First-principles data

Crystal	Case	Method	Remark	Change in apparent activation energy relative to the clean surface, both measured from the gas phase [eV]
loss of one H atom from adsorbed HCOOH to the Mo(110) surface, leaving HCOO* and H*, at a C6H6 precoverage of 1.7 per nm²	in-plane cell area 1.75 nm²	rev-vdW-DF2	this method missed its lab check on clean surfaces' barriers; the clean surface's cell may differ in width	-0.08
conversion of adsorbed CH3OH to adsorbed CH3O plus adsorbed hydrogen on Ru(0001) covered beforehand by 1.3 DMBD per nm²	1.59 nm² cell, dmbd: 2,3-dimethylbutadiene	optB88-vdW//rev-vdW-DF2	the same calculation in rev-vdW-DF2 missed its lab check on clean surfaces' barriers; the clean surface's cell may differ in width	-0.07